First-principles data

Formula	Symmetry	Case	Method	Remark	Result
cobalt disilicide	Fm-3m	vacancy-mediated migration of Zn, substituting for Si, as a complex with a vacant Si site	r2SCAN	a structure wasn't relaxed in its final electronic state	Bader charge on Zn at the saddle point 0.32 e; m_Zn at the TS 0 Bohr magnetons; relaxation volume at the saddle point 0.8 Å^3; d_min(Zn-Co) at the TS 2.45 Å; d_min(Zn-Si) at the TS 2.52 Å
OsAl	Pm-3m	vacancy-mediated migration of Zn, substituting for Al, as a complex with a vacant Al site	r2SCAN	-	Bader charge on Zn at the saddle point 0.41 e; m_Zn at the TS 0 Bohr magnetons; relaxation volume at the saddle point 1.1 Å^3; d_min(Zn-Os) at the TS 2.57 Å; d_min(Zn-Al) at the TS 2.95 Å
trimolybdenum silicide	Pm-3n	Zn at the Mo position	r2SCAN	-	Bader charge on Zn 0.20 e; local magnetic moment on Zn 0 Bohr magnetons; defect relaxation volume 0.0 Å^3; shortest zinc-molybdenum distance 2.47 Å; shortest zinc-silicon distance 2.71 Å
hydroxylated monoclinic HfO2(-111), with 2.3 terminal OH and 2.3 bridging OH per nm²	-	Zn atom (in HOZn; bonded to O, and to 2 O of the surface) of the adsorbed product of the step O-ZnEt* + H2O → O-Zn(OH)* + C2H6 (earlier: ZnEt2 binds at O-H and loses Et as C2H6), coverage 0.76 per nm²	r2SCAN on r2SCAN+rVV10 geometries	the product may have lower forms	Bader charge on Zn in the ground state 1.29 e; QTAIM charge of Zn in the presence of the core hole, including the hole's charge 1.88 e; gain in QTAIM electron population of the adsorbate due to the core hole (exaggerates the charge transfer) 0.34
added Zn atom in a-W36Si14N50	-	optimized from starting points in the largest free-volume pockets, avg. over sites	r2SCAN	a learned potential made the glass	Bader effective charge of Zn at its stable site, positive for electron loss 1.01 e; atomic volume of Zn at its relaxed site from Bader analysis 11.7 Å^3; magnetic moment on Zn at its relaxed site 0 Bohr magnetons; first-neighbour distance of the Zn atom at its local energy minimum 2.02 Å